First-principles data

GaSb
functional: PET-OMAD-S (machine-learned potential)
K_0: 48 GPa
measured: bulk modulus = 56.3 GPa (zincblende)